Calculated properties

the Al2Ag2TeSe3(110) surface in C2, #5 (Te-terminated, with Al beneath, from the bulk band edges) was studied in HSE06, where its conduction band minimum below the vacuum level equals 4.00 eV.

the CaH6S4O16(010) surface in P-1, #2 (terminated by 2 H (out of H2O2), with 2 O (out of H2O2) and O beneath) was studied in r2SCAN+rVV10, where its occupied surface-state energy referenced to the valence band top equals 0.36 eV and its average surface stress (f_xx + f_yy)/2 (positive in tension) equals 0.5 N/m.